Calculated properties

Compound; Symmetry; Case; Functional; Calculated energy gap [eV]; expt.
LiGaCl4; C2/m; -; HSE06@PBE; 4.46; -
(001)-oriented rock salt LiBr surface; Fm-3m, cubic; film 16.2 angstroms in thickness; HSE06@PBE; 6.08; bulk LiBr (Fm-3m): band gap = 7.9 eV